Simulation summary

## ScIn3S6 (R32), 50% unlike-species pairs, R32 ordering
vdW-DF-cx results
remark: doubtful: it includes the strain energy of another functional's geometry
relative energy vs. R3 ordering: 2.632 meV atom⁻¹